{"compound": "bare C54-phase TiSi₂(001)", "system": "surface Si atom (bonded to 2 Si and 3 Ti, and to F of the adsorbate; 0.1 Å below the adsorbate-free surface's top heavy atom) beside reacted WF6 (split into F4W (on Si and Ti), F (on Si and Ti) and F (on Ti)), surface concentration Γ = 0.64 nm⁻²", "method": "PBEsol ΔSCF on r²SCAN+rVV10 geometries", "remark": "its lab check passed, but had no case like this; the thin slab distorts; the surface is metastable, as it has a lower form; other products may be lower", "core-level Si 2p3/2 binding energy (from the Fermi level, calibrated to one measured line) [eV]": 100.26, "core-level Si 2p3/2 binding-energy shift (relative to the substrate's own line) [eV]": 1.11}
{"compound": "O vacancy in amorphous In–Ga–Zn–O with a cation ratio In:Ga:Zn of 3:1:2", "system": "mean over O[1In+2Zn] environments", "method": "r2SCAN meta-GGA", "remark": "a learned potential made the glass; not checked against measurements", "energy relative to the average O site (charge +2) [eV]": 0.06}
{"compound": "the reaction H2O* + I* → HI* + OH* on Ru(0001)", "method": "r²SCAN+rVV10//rev-vdW-DF2", "remark": "not checked against measurements", "reaction energy (each species adsorbed separately) [eV]": 2.02}
{"compound": "indium gallium zinc oxide", "space_group": "P2/m", "system": "vacancy-hydrogen pair (v_Ga–Hᵢ), Ga and Zn ordered in rows, charge -1, spin 1/2, about C1 symmetry, nucleus: O with 2 Ga at 1.89 to 2.18 Å and 2 Zn at 1.98 to 1.99 Å, 2.55 Å from the atom with the most spin", "method": "HSE06 hybrid DFT", "remark": "this charge is never the stable one", "principal ¹⁷O hyperfine value (smallest in size) [MHz]": -8.39, "principal ¹⁷O hyperfine value (middle in size) [MHz]": -8.52, "principal ¹⁷O hyperfine value (largest in size) [MHz]": -55.2, "core-polarization part of the isotropic ¹⁷O hyperfine coupling [MHz]": 12.9}